MACE-MPA-0 (machine-learned potential) predicts that Pt-site Au (Au_Pt) in Pt2Cu2Al (R-3m, rhombohedral) (sublattice concentration 1/14) has a substitution energy of 0.3 eV.
PBEsol gives Mn substituting for Co in FeCoHfSi2 (I-4m2) (1 in 5) a substitution energy of 0.7 eV.
MACE-MPA-0 (machine-learned potential) gives B substituting for P (9-fold site) in Mn3Ru3ZnP4 (P-6m2) (1 in 12) a substitution energy of 1.2 eV.
r2SCAN+D3(BJ) predicts that Se-site Cl (Cl_Se) in Li3TaSSe3 (R3m, rhombohedral) (sublattice concentration 1/12) has a substitution energy of 0.4 eV.
r2SCAN predicts that Ca-site Ta (Ta_Ca) (11-fold site) in Ca2AuGe2 (C2/m, monoclinic) (sublattice concentration 1/12) has a substitution energy of 3.3 eV.
HSE06 gives Au substituting for Ru in YRuP (P-62m) (1 in 9) a substitution energy of 0.9 eV.
MACE-MPA-0 (machine-learned potential) gives Sn substituting for Si in Ca2Pd6Si (R-3m) (1 in 4) (remark: doubtful) a substitution energy of 1.5 eV.
HSE06 gives Si-site Co (Co_Si) in zinc metasilicate (Ibam, orthorhombic) (sublattice concentration 1/8) (remark: doubtful: it includes the strain energy of another functional's geometry) a substitution energy of 7.0 eV.